w-BN (space group P63mc); GGA-PBEsol; effective mass of electrons: 0.41 m₀
CaSn (space group Cmcm); GGA-PBEsol; total EPC strength λ: 0.401; 300 K electron mean free path: 7.728 nm